Calculated properties

At the DFT (r2SCAN) level, substitutional hafnium on the yttrium site in cubic yttrium oxide (space group Ia-3) (Y site with 6 O ligands, mean bond length 2.28 Å, net spin moment 0 μB when the charge is +1 and 1 μB when it is 0, metastable geometry at charge +1) (remark: the host also self-traps holes; from an extrapolated curve; such barriers missed their lab check, and real ones can be far lower) shows a Marcus hole-capture barrier, q = 0 of 2.02 eV. At the binary-encounter-Bethe (BEB) theory on G0W0 levels//ωB97X-D3(BJ) level, gaseous Al(CF3)Cl (name: chloro(trifluoromethyl)aluminium) (remark: not checked against measurements) shows a k<sub>ion</sub> (Maxwellian electrons, k<sub>BT</sub> = 2 eV) of 2e-16 m³/s, a k<sub>ion</sub> (Maxwellian electrons, k<sub>BT</sub> = 3 eV) of 1.7e-15 m³/s, a k<sub>ion</sub> (Maxwellian electrons, k<sub>BT</sub> = 5 eV) of 1.2e-14 m³/s and a k<sub>ion</sub> (Maxwellian electrons, k<sub>BT</sub> = 10 eV) of 6.7e-14 m³/s. At the r2SCAN+rVV10 on rescaled r2SCAN geometries level, F at a vacancy trap on the V sublattice of vanadium nitride (VN) (space group P-6m2) (remark: not checked against measurements) shows a log₁₀ c<sub>v</sub> for 50% F trapping at 100 °C (c<sub>v</sub> in vacancies per host atom) of -33.7, a log₁₀ c<sub>v</sub> for 50% F trapping at 400 °C (c<sub>v</sub> in vacancies per host atom) of -19.1 and a log₁₀ c<sub>v</sub> for 50% F trapping at 800 °C (c<sub>v</sub> in vacancies per host atom) of -12.4. At the CCSD(T)//ωB97X-D3(BJ) level, the gas-phase dissociative electron attachment e⁻ + AlMe2(acac) → AlMe2⁻ + acac (acac: acetylacetonato) (remark: not checked against measurements) shows a 0 K thermochemical limit for the reaction of 4.96 eV. According to HSE06 on r2SCAN+rVV10 geometries, antipolar orthorhombic (Pbca) ZrO2 with La on 6.25% of the cation sites and compensating vacancies on 1.56% of the O sites (clamped to the polar phase's (001) plane at +2% biaxial strain, in its own lowest orientation, one quasi-random Zr30La2O63 cell) (remark: not checked against measurements) has an energy of the highest filled state with respect to the polar Pca2_1 film's, with the anions as the alignment reference of -0.04 eV and a CBO with respect to the polar Pca21 film, aligned at the anions of 0.19 eV. According to harmonic transition-state theory on rev-vdW-DF2, Br atom transfer from adsorbed MoOBr<sub>4</sub> to the Si-terminated Mo<sub>5</sub>Si<sub>3</sub>(110) surface, leaving MoOBr<sub>3</sub>* (remark: this method missed its lab check on barriers) has a log10(k<sub>1</sub>/s⁻¹), forward step, T = 200 °C of 11.8, a log10(k<sub>1</sub>/s⁻¹), forward step, T = 300 °C of 12.0, a log10(k<sub>1</sub>/s⁻¹), forward step, T = 400 °C of 12.1, a log10 k<sub>b</sub> (s⁻¹ per site, unit coverages) at 300 °C of 1.0 and a log10 of the reactive sticking coefficient at 300 °C of 0.0. At the LAK on r2SCAN geometries level, an O atom (bonded to 1 In, 1 Ga and 1 Zn; to 1 In, 2 Ga and 1 Zn without the defect; 1.59 Å from the defect) at an O vacancy (charge +2; the missing O was bonded to 1 In, 2 Ga and 1 Zn; nearest metals In at 2.1 Å, Zn at 2.3 Å, Ga at 2.4 Å, Ga at 2.4 Å and In at 2.8 Å) in amorphous In-Ga-Zn-O (In:Ga:Zn = 1:3:2) (remark: such values missed their lab check; a learned potential made the glass) shows a NQCC C_Q for ¹⁷O of 4.18 MHz. According to rev-vdW-DF2, the band of the rock of CH2 bonded to C and Zn (one mode per cell) at the reacting site after the step ZnEt2 → ZnEt* + Et* on clean Mo(110) surface (computational cell 1.1 nm² in area) (remark: such values missed their lab check in r2SCAN+rVV10; the product may have lower forms) has a harm. freq. of 577 cm^-1. According to RPBE-D3(0) on r2SCAN+rVV10 geometries, one Cl atom on free-standing graphene with a divacancy whose 4 rim atoms are replaced by N and O in turn (remark: r2SCAN+rVV10 missed the one such barrier measured; bonds of the sheet break open; the atom probably desorbs more easily than it passes; partly strain, at r2SCAN+rVV10's lattice constant) has a barrier height for translocation through the sheet starting from where it lands of 2.28 eV. At the ωB97M-V/SMD//B3LYP-D4 level, the transition state in the aqueous oxidation of the Ge-H bond of GeH(SiH3)2-H (a cluster model of SiGe) by H2O2 with F⁻ (3 further explicit waters, etchant at 1 mol/L, its parts already together, one-step oxidation; at this point: Ge-O forms, H-O forms, Ge-H breaks, O-O breaks and H transfer) (remark: probably too high, as this functional overestimates saddles with a long O-O bond) shows a Wiberg bond index (WBI) for the Ge-H bond to the departing group of 0.60, an intrinsic atomic orbital partial charge on the central germanium atom of 0.11 e, a partial charge on the leaving hydrogen from intrinsic atomic orbital analysis of 0.06 e and a Wiberg bond order of the Ge–O bond being formed of 0.14. At the RPBE//rev-vdW-DF2 level, CH<sub>3</sub>CH<sub>2</sub>I* → CH<sub>3</sub>CHI* + H* on Ru(0001) precovered with 1.3 hfac nm⁻² (1.59 nm² cell, hfac: hexafluoroacetylacetonate) (remark: only an estimate, as no saddle converged; further bonds break past the saddle) shows an activation barrier relative to the adsorbed reactant of 1.01 eV and a reverse activation energy relative to the separately adsorbed products of 0.76 eV. According to CCSD(T)//ωB97X-D3(BJ), the gas-phase dissociative electron attachment e⁻ + Sb(tBu)Cl2 → SbCl2 + tBu⁻ (remark: not checked against measurements) has a 0 K thermochemical limit for the reaction of 2.33 eV. At the r2SCAN+rVV10//rev-vdW-DF2 level, the bond-breaking step that turns adsorbed AlH(CH<sub>3</sub>)<sub>2</sub> into adsorbed Al(CH<sub>3</sub>)<sub>2</sub> plus hydrogen adatom on Al/Ru-terminated RuAl(110) (remark: the same calculation in rev-vdW-DF2 missed its lab check; it probably has a faster way to split; the slab's lower magnetic state isn't used) shows an activation barrier relative to the adsorbed reactant of 0.41 eV and an energy of the activated complex relative to the reactant in the gas phase of -2.79 eV. According to DFT (r2SCAN), an O atom (bonded to 1 In and 2 Ga; 3.68 Å from the defect) at an O vacancy holding one H (charge -1; as H on metal; the missing O was bonded to 3 In; nearest metals In at 1.7 Å, In at 1.7 Å, In at 2.2 Å, Zn at 3.1 Å and Zn at 3.3 Å) in amorphous InGaZnO<sub>4</sub> with a low mass density of 4.75 g cm⁻³ (remark: such values missed their lab check; a learned potential made the glass; it may ionize in a larger cell; metals trap two of the electrons, and in HSE06 such forms are almost never as stable as charge +1) has a NQCC C_Q for ¹⁷O of 5.37 MHz and an EFG tensor asymmetry of 0.34. According to r2SCAN+rVV10, a TiN(111)(N-terminated)/Hf<sub>0.5</sub>Zr<sub>0.5</sub>O<sub>2</sub>(001)/TiN(111)(N-terminated) supercell in short circuit, with Hf<sub>0.5</sub>Zr<sub>0.5</sub>O<sub>2</sub> in the monoclinic P21/c phase (8 cation planes thick, ordered alloy, clamped to the polar phase's lattice, twofold axis a along the polar phase's long axis, rock-salt TiN strained to fit the film, abrupt single-domain model, at the narrower of its two interfaces) (remark: not checked against measurements; an electrode reconstructed; the film reconstructed here) has an areal density of O(film)–Ti(electrode) contacts of 3.8 per nm², a shortest distance from a film oxygen atom to an electrode titanium atom of 1.86 Å, a ⟨d⟩ of O(film)–Ti(electrode) contacts of 1.96 Å, an areal density of Hf(film)–N(electrode) contacts of 3.8 per nm², a shortest distance from a film hafnium atom to an electrode nitrogen atom of 2.18 Å and a ⟨d⟩ of Hf(film)–N(electrode) contacts of 2.47 Å. At the HISS level, oxygen vacancy near the Al<sub>2</sub>O<sub>3</sub>/Ge(001) interface (6.0 Å into the amorphous Al2O3 from interface 1, the upper (001) face of Ge against Al2O3, total charge +1, reaction: H in the O vacancy → the vacancy + H on a nearby anion) (remark: one path at one site in one model; a route with other bond changes is lower; an end point may not be fully relaxed; more than one step, with one saddle converged; the path dips below its start; not checked against measurements) shows a barrier for the forward reaction of 2.71 eV.